HSE06+D3(BJ)//r2SCAN+rVV10 run on a single Hf adatom on monolayer 1T-HfS2 (remark: the same calculation in r2SCAN+rVV10 missed its lab check on metal adatoms; the program warned about an electronic state) finished: atomic adsorption energy with respect to the isolated atom (negative means binding) = -4.782 eV